Calculated properties

Ga₂SbS₄ (100) (space group #87), 3.6 Å thick film by r²SCAN => mean density of states in a window of roughly ±0.2 eV centred on E_F 0.720 states/eV per atom